Calculated properties

PW91 run on Pt5Au3 in I4/mmm, Ag substituting for Au (next to 4 Au and 8 Pt), 1 in 12 (remark: doubtful: it includes the strain energy of another functional's geometry) finished: ΔE_sub = -0.2 eV
DFT (PBEsol) run on C6Si5Sn in P3m1, no. 156, Si-site Al (Al_Si) (site 1 of 5), 1 out of 15 (remark: doubtful: it includes the strain energy of another functional's geometry) finished: ΔE_sub = 1.2 eV
PBE+D3(BJ) run on Si2CGe in Pmn21, Ga substituting for Si (4-fold site), 1 in 16 (remark: doubtful: it includes the strain energy of another functional's geometry) finished: ΔE_sub = -0.5 eV
MACE-MPA-0+D3(BJ) (machine-learned potential) run on As2Te3 in C2/m, P substituting for Te (site 2 of 3), 1 in 18 finished: ΔE_sub = 0.8 eV
r2SCAN meta-GGA run on O2Si in P6_322, no. 182, O-site S (S_O) (site 2 of 2), 1 out of 24 finished: ΔE_sub = 4.4 eV
DFT (PBE) run on AsNa3S4 in I-43m, no. 217, As-site Si (Si_As), 1 out of 4 finished: ΔE_sub = -1.2 eV
DFT (PBEsol) run on Ga3AlO6 in R3, Si substituting for Al, 1 in 4 finished: ΔE_sub = 2.9 eV
PET-OMat-S (machine-learned potential) run on nickel cobalt sulfide NiCo2S4 in I4_1/amd, no. 141, Co-site Si (Si_Co), 1 out of 8 finished: ΔE_sub = -0.4 eV
r2SCAN meta-GGA run on LiMg7 in P-6m2, Zn substituting for Mg (site 3 of 3), under +0.5% of biaxial strain in the (0001) plane, 1 in 21 finished: ΔE_sub = 0.1 eV
DFT-LDA run on W3MoS5Se3 in Cm, Bi substituting for Se (site 1 of 3), 1 in 6 (remark: doubtful: it includes the strain energy of another functional's geometry) finished: ΔE_sub = 2.4 eV
r2SCAN meta-GGA run on titanium vanadium aluminum carbide Ti3VAl2C2 in P3m1, no. 156, Ti-site Hf (Hf_Ti) (site 3 of 3), 1 out of 12 finished: ΔE_sub = 0.4 eV
SCAN run on yttrium lutetium tantalum oxide YLuTa2O8 in C2, no. 5, Ta-site W (W_Ta) (site 1 of 2), 1 out of 4 (remark: doubtful: it includes the strain energy of another functional's geometry) finished: ΔE_sub = 3.8 eV